At the PET-MAD-S 1.6 (machine-learned potential) level, RbBa2TlI6 in R3, no. 146 shows a formation energy of -1.86 eV/atom.

According to PET-OMAD-S (machine-learned potential), CaBiS3 in C2/m has a formation energy of -0.93 eV/atom.

At the r2SCAN+D3(BJ) level, C2HgN2Se2 in P21/c shows a formation energy of 0.35 eV/atom.

At the RPA@r2SCAN level, HfSi in F-43m, no. 216 shows a formation energy of 0.59 eV/atom. When HfSi (Pnma) is measured, the formation enthalpy is -142 kJ/mol (298 K).

At the PET-MAD-S 1.6+D3(BJ) (machine-learned potential) level, Cd3Zn3SeTe5 in P3m1 shows a formation energy of -0.55 eV/atom.

At the DFT-PBEsol level, SrCd3O4 in Pm-3m, no. 221 shows a formation energy of -1.47 eV/atom.

At the DFT (r2SCAN) level, KSnAlF6 in P1 (remark: doubtful: this method may have relaxed the cell to another structure than the given one) shows a formation energy of -3.21 eV/atom.

At the r2SCAN+D3(BJ) level, InTe in Fmm2, no. 42 shows a formation energy of -0.44 eV/atom. Experiment gives InTe (I4/mcm) a formation enthalpy of -17.2 kcal/mol (298 K).

According to OFR2, LuNi2Si2 in I4/mmm, no. 139 (remark: doubtful: it includes the strain energy of another functional's geometry) has a formation energy of -0.83 eV/atom.

According to DFT (r2SCAN), Sc2Se3 in C2/c, no. 15 has a formation energy of -1.95 eV/atom.

At the DFT (r2SCAN) level, TiHf2V in F-43m, no. 216 (remark: doubtful) shows a formation energy of 0.12 eV/atom.

At the MACE-MPA-0 (machine-learned potential) level, PrGaSe2 in Pm, no. 6 shows a formation energy of -1.32 eV/atom.

According to MS-PBEl, ZrGa2Ge in I4/mmm, no. 139 has a formation energy of -0.49 eV/atom.

According to PET-OMAD-S (machine-learned potential), LaCu4In in Cmmm, no. 65 has a formation energy of -0.16 eV/atom.

According to DFT (r2SCAN), Au2In in Fd-3m, no. 227 has a formation energy of -0.05 eV/atom.

At the DFT (r2SCAN) level, Y2LaInO in P4/mmm, no. 123 shows a formation energy of -1.56 eV/atom.

At the rVV10 level, SnSbTe3 in P2_1/m, no. 11 shows a formation energy of -0.15 eV/atom.

At the DFT (LDA) level, Li2TlGaTe4 in I-4, no. 82 shows a formation energy of -0.49 eV/atom.

At the DFT (LDA) level, Cu5InGe in P4/mmm, no. 123 (remark: doubtful: it includes the strain energy of another functional's geometry) shows a formation energy of 0.08 eV/atom.

At the DFT (r2SCAN) level, Cs2SrSn2SeS3 in Cm, no. 8 shows a formation energy of -1.29 eV/atom.

At the DFT-PBEsol level, BaMgGe in P4/nmm, no. 129 shows a formation energy of -0.58 eV/atom.

At the DFT-PBEsol level, Ir2Rh3Al5 in P4/mmm, no. 123 shows a formation energy of -1.03 eV/atom.

According to OFR2, NbCuIn2 in P4/mmm, no. 123 has a formation energy of -0.01 eV/atom.

According to MACE-MPA-0 (machine-learned potential), TaRhPtMn in I-4m2, no. 119 has a formation energy of -0.53 eV/atom.

According to vdW-DF-cx, YMnSi in P4/nmm (remark: doubtful: it includes the strain energy of another functional's geometry) has a formation energy of -0.60 eV/atom.

According to AM05, ordered AgGaS0.5Te1.5 in C2, no. 5 (remark: doubtful: it includes the strain energy of another functional's geometry) has a formation energy of -0.27 eV/atom.

According to rMS-RPBEl, Ga4AlN5 in R3m (remark: doubtful: it includes the strain energy of another functional's geometry) has a formation energy of -0.53 eV/atom.

According to hybrid DFT (HSE06), Al3TiRh4 in P4/mmm has a formation energy of -1.29 eV/atom.

At the optB86b-vdW level, ordered CaMgSn0.25Ge0.75 in I4mm, no. 107 (remark: doubtful: it includes the strain energy of another functional's geometry) shows a formation energy of -0.59 eV/atom.

At the DFT (LDA) level, MgTl2Cl4 in C2/m, no. 12 (remark: doubtful: it includes the strain energy of another functional's geometry) shows a formation energy of -1.47 eV/atom.

According to hybrid DFT (HSE06), NiCo2Pt in P4/mmm, no. 123 has a formation energy of -0.36 eV/atom.

At the mBEEF level, Mg3Pd3Zn2 in Immm, no. 71 shows a formation energy of -0.66 eV/atom.